DFT results

Zr2Fe3Si (10-10) surface (P63/mmc), 4.3-Å-thick slab by r²SCAN → surface energy 2.38 J/m2